LAK on r²SCAN geometries gives an O atom (bonded to 1 In and 2 Ga; 3.85 Å from the defect) at interstitial H (charge -1; as H on metal; nearest metals Zn at 1.6 Å, In at 2.1 Å, Zn at 2.8 Å, In at 3.0 Å and Ga at 3.3 Å) in a-InGaZnO4 (remark: such values missed their lab check; a learned potential made the glass; usually not the lowest form at this charge) a NQCC C_Q for ¹⁷O of 4.63 MHz.